Simulation summary

Q: What does HSE06 give for Pb2ZnS2Se (space group Cmc21) (-1% biaxial strain in the (001) plane)?
A: The calculated direct gap E$_{g}$,dir is 2.228 eV.

Q: What does rSCAN give for V$_{2}$Pd$_{3}$ (space group I4/mmm)?
A: The calculated energy gap is 0.00 eV.